- Rb2Li2SiO4 (P-1): r2SCAN density 3.60 g/cm³, energy above competing phases -18 meV/atom, cohesive energy 4.69 eV/atom
- ZnHfO3 (R-3): r2SCAN density 8.41 g/cm³, energy above competing phases 114 meV/atom, cohesive energy 6.09 eV/atom
- La2NH (R-3m): r2SCAN density 6.58 g/cm³, energy above competing phases 20 meV/atom, cohesive energy 4.79 eV/atom, states at Fermi level 0.45 per eV per atom
- Zn2In2S5 (R3m): r2SCAN+rVV10 density 4.41 g/cm³, energy above competing phases 86 meV/atom, cohesive energy 3.45 eV/atom
- AcNbO4 (I41/a): r2SCAN density 6.94 g/cm³, energy above competing phases -104 meV/atom, cohesive energy 6.96 eV/atom
- Ba2Pd12Bi7 (P-3): r2SCAN+rVV10 density 10.92 g/cm³, energy above competing phases 40 meV/atom, cohesive energy 4.04 eV/atom, states at Fermi level 0.50 per eV per atom
- Nb2B (P-3m1): r2SCAN density 7.40 g/cm³, cohesive energy 6.70 eV/atom, states at Fermi level 0.657 per eV per atom
- AlSiCN (P3m1), NSP calculation: r2SCAN density 3.25 g/cm³, cohesive energy 6.10 eV/atom
- Pb3O5 (Cmce): r2SCAN density 9.55 g/cm³, energy above competing phases 53 meV/atom, cohesive energy 3.83 eV/atom
- Ta3Pd2 (I4/mmm): PBEsol density 15.32 g/cm³, energy above competing phases 2 meV/atom, states at Fermi level 0.71 per eV per atom
- InTaO4 (Pbcn): r2SCAN density 8.35 g/cm³, energy above competing phases 100 meV/atom, cohesive energy 6.15 eV/atom
- wurtzite GaP: r2SCAN density 4.13 g/cm³, energy above competing phases 9 meV/atom, cohesive energy 3.63 eV/atom [lab value: GaP (F-43m): density = 4.13 g/cm³ (theoretical density), cohesive energy = 3.7 eV per atom]
- Na2MgSn (P63/mmc): optB86b-vdW density 2.86 g/cm³, energy above competing phases -26 meV/atom, states at Fermi level 0.03 per eV per atom
- Tm2TeS2 (Immm): r2SCAN+rVV10 density 6.22 g/cm³, energy above competing phases 1 meV/atom
- Sc2MgHg (Fm-3m): r2SCAN density 5.99 g/cm³, energy above competing phases 58 meV/atom, cohesive energy 2.83 eV/atom, states at Fermi level 0.71 per eV per atom
- Co2Ir (Cmcm): r2SCAN+rVV10 density 14.25 g/cm³, energy above competing phases 44 meV/atom, cohesive energy 5.82 eV/atom, states at Fermi level 0.86 per eV per atom
- Ti3TaIn2 (Cmmm): r2SCAN+rVV10 density 8.42 g/cm³, energy above competing phases 25 meV/atom, cohesive energy 4.92 eV/atom, states at Fermi level 0.78 per eV per atom
- LaInSe3 (Pnma): r2SCAN+rVV10 density 6.54 g/cm³, cohesive energy 4.51 eV/atom [lab value: LaInSe3 (hexagonal): density = 5.78 g/cm³ (directly measured density, not X-ray)]
- In3VO6 (R-3): r2SCAN density 6.59 g/cm³, energy above competing phases 38 meV/atom, cohesive energy 4.90 eV/atom
- Ba8TiW16O51(TeO3)7 (Cm): r2SCAN density 6.59 g/cm³, energy above competing phases 7 meV/atom, cohesive energy 5.90 eV/atom
- Hf3Te2 (P-3m1): optB86b-vdW density 10.46 g/cm³, energy above competing phases 376 meV/atom, states at Fermi level 1.09 per eV per atom
- Hf2ZrAs (P42/n): r2SCAN density 10.76 g/cm³, energy above competing phases -11 meV/atom, cohesive energy 6.09 eV/atom, states at Fermi level 0.55 per eV per atom
- Rh36PtSn23 (R3): r2SCAN density 10.34 g/cm³, energy above competing phases 102 meV/atom, cohesive energy 4.92 eV/atom, states at Fermi level 0.39 per eV per atom
- TlCo3S3 (R-3), NSP calculation: r2SCAN density 6.13 g/cm³, cohesive energy 3.89 eV/atom, states at Fermi level 0.666 per eV per atom
- C5N6 (P3221): r2SCAN density 1.45 g/cm³, energy above competing phases 559 meV/atom, cohesive energy 5.52 eV/atom
- CaCdO2 (R-3m): r2SCAN density 5.75 g/cm³, energy above competing phases 1 meV/atom, cohesive energy 4.46 eV/atom
- Eu2MgGa3 (Cm): HSE06 density 6.05 g/cm³, energy above competing phases 15 meV/atom
- CdI2-type HfTe2: r2SCAN+D4 density 7.63 g/cm³, states at Fermi level 0.097 per eV per atom
- GeSe2 (Fdd2): r2SCAN density 4.17 g/cm³, energy above competing phases -26 meV/atom, cohesive energy 3.29 eV/atom [lab value: GeSe2 (amorphous): density = 4.22 g/cm³; GeSe2 (phase not stated): cohesive energy = 3.14 eV per atom (heats of formation)]
- Ca2Cu2Ag (Cmmm): r2SCAN density 4.86 g/cm³, energy above competing phases 38 meV/atom, cohesive energy 3.12 eV/atom, states at Fermi level 0.41 per eV per atom
- Mn10Pb3Sn3 (P-62m): r2SCAN density 7.97 g/cm³, energy above competing phases 183 meV/atom, cohesive energy 3.02 eV/atom, states at Fermi level 0.58 per eV per atom
- La5V2O12 (C2): r2SCAN+U density 5.73 g/cm³, energy above competing phases 26 meV/atom